Calculated properties

formula, case, functional, remark, e33 [C m⁻²], e31 [C m⁻²], e32 [C m⁻²], e15 [C m⁻²], e24 [C m⁻²]
polar Pca2₁ phase of Hf0.5Zr0.5O2 with 6.25 cat.% Be and compensating vacancies on 3.12% of O sites, "zero stress, single Hf15Zr15Be2O62 SQS, single domain, axis 1 ∥ long axis, axis 3 ∥ P (fluorite reference)", GGA-PBEsol, not checked against measurements, -0.58, -0.81, -0.93, 0.02, 0.79